Computed values

Within r²SCAN+rVV10, the reaction O-H* + AlCl3 → O-AlCl2* + HCl on methylated amorphous SiO2 as a model for SiOCH, with 2.8 Si–CH3 nm⁻² and 1.4 OH nm⁻² (simulation cell cross-section 1.45 nm²) (remark: one patch of a glass that a learned potential made; the slab may have a lower form) is found to have a qB(reacting O, TS) from Bader charge analysis of -1.64 e, a qB(reacting H, TS) from Bader charge analysis of 0.45 e, a qB(reacting Al, TS) from Bader charge analysis of 2.50 e and a qB(reacting Cl, TS) from Bader charge analysis of -0.49 e.